First-principles data

With LAK on r2SCAN geometries, we obtain for a metal with a share of the trapped electrons at an O vacancy (charge 0) in amorphous InGaZnO4 (remark: such values missed their lab check, which had only other elements; a learned potential made the glass; some sites may ionize in a larger cell; some sites include a lasting rearrangement of the glass) an absolute value of C_Q(¹¹⁵In), averaged over the 8 sites with 5-fold oxygen coordination of 209 MHz.

As measured, Ni2Si (Pnma) has a work function of 4.94 eV. Calculations on the (012) surface of Ni2Si in Pnma (outer planes as cut: Ni/Ni/Ni/Ni at depths of 0.0/0.1/0.5/0.6 Å, axes: 5.0 × 3.7 × 7.0 Å) with rev-vdW-DF2 (remark: not checked against measurements) yield an E_vac − EF of 4.92 eV.

Calculations on Si-C bond breaking in the Si(OH)3-CH2CH2SiH3 model cluster for SiC or SiCO (etch species: HF2⁻, solvent: water) (1 M etchant, +3 explicit H2O, direct reaction, no adduct formed) with PBE0-D3(BJ)/SMD//B3LYP-D4 (remark: this method missed its lab check; the change with temperature is unreliable) yield a log10 of the reaction rate per bond in 1/s from the Eyring equation at 80 °C with 1 M etchant of -12.8.

Calculations on Ge-substituted ZrO2 with the tetragonal P42/nmc structure and an Ge cation fraction of 6.25% (epitaxially strained to the (111) plane of the polar phase at -3% biaxial strain, in its own lowest-energy orientation, single Zr30Ge2O64 SQS) with LDA (remark: not checked against measurements; the tetragonal cell is distorted, and is tetragonal only on average) yield a calculated band-gap energy (counting any defect levels) of 4.10 eV.